Computed values

dimethylaminotrimethylsilane (DMATMS) inhibitor on uncovered Ru(0001), 0.99 intact molecules per nm² by r2SCAN+rVV10 -> shortest bond from adsorbate N to surface Ru 2.35 Å, largest change in Si-N bond length on adsorption 0.084 Å, largest change in C-N bond length on adsorption 0.030 Å, largest change in C-H bond length on adsorption 0.023 Å